Simulation summary

With DFT-r2SCAN, we obtain for a vacancy on Ga's site in wurtzite GaN in P63mc (charge -3) (remark: a lower structure may have been missed; this charge state may not be the stable one) a distance from the vacant site to N (the 3 nearest N) of 2.11 Å and a distance from the vacant site to N (the 4th nearest N) of 2.17 Å. With DFT-r2SCAN, we obtain for the Si vacancy in β-N4Si3 (q = -4) (remark: a lower structure may have been missed; this charge state may not be the stable one) a distance from the vacant site to N (the nearest N) of 1.82 Å, a distance from the vacant site to N (the 2nd nearest N) of 1.87 Å and a distance from the vacant site to N (the 3rd to 4th nearest N) of 1.94 Å.